Calculated properties

La2AgN (space group Cmcm, no. 63) was studied in r2SCAN, where its incompressibility equals 72 GPa. Ba2Mg2(PO4)2(SeO3) (space group P21/c) was studied in r2SCAN, where its incompressibility equals 45 GPa. Within r2SCAN, ScHf (space group P-6m2, no. 187) is found to have an incompressibility of 82 GPa. Within r2SCAN, Lu2SI2 (space group R-3m, no. 166) is found to have an incompressibility of 22 GPa. Mn2FeCo (space group F-43m, no. 216) was studied in r2SCAN, where its incompressibility equals 122 GPa. PbGe2O6 (space group P4_2/mnm, no. 136) was studied in r2SCAN, where its incompressibility equals 205 GPa. Experimentally, Zr2Ni (I4/mcm) has a bulk modulus of 119 GPa (CuAl2 type (C16), extrapolated to 0 K). C16 Zr2Ni (space group I4/mcm) was studied in r2SCAN, where its incompressibility equals 123 GPa. ZrFe6Ge6 (space group P6/mmm, no. 191) was studied in r2SCAN, where its incompressibility equals 144 GPa.